First-principles data

1. single-layer SnSe with the SnS-type structure, +2% uniaxial armchair strain, no in-plane Poisson relaxation, optimization started from the polar phase: r2SCAN+rVV10 (remark: not checked against measurements) shortest Sn-Se bond distance (Sn coordination number 5) 2.70 Å, max. Sn-Se distance (Sn CN = 5) 3.43 Å